DD-PBE0 on HSE06 geometries predicts that a carbon-site vacancy adjacent to germanium substituting for silicon in 4H-SiC (4H polytype, charge -1, spin 1/2, on the hexagonal site of C and the hexagonal site of Si, about C1 symmetry, nucleus: C with 4 Si at 1.87 to 1.91 Å, 4.74 Å from the atom with the most spin) has an isotropic ¹³C hyperfine coupling a of 22.6 MHz, an axial ¹³C hyperfine coupling b (A∥ = a + 2b) of 4.00 MHz and a net spin on the atom (in its Voronoi cell) of 0.038 electrons.